Simulation summary

According to DD-PBE0 on HSE06 geometries, a C vacancy in 3C-carborundum in F$\bar{4}$3m, no. 216 (3C polytype, charge +1, spin 1/2, about Cs symmetry, nucleus: Si with 4 C at 1.88 to 1.89 Å, 3.03 Å from the atom with the most spin, mean of 4 alike) (remark: the isotropic part lacks core polarization) has an isotropic ²⁹Si hyperfine coupling a of -10.4 MHz and an axial ²⁹Si hyperfine coupling b (A∥ = a + 2b) of -1.32 MHz.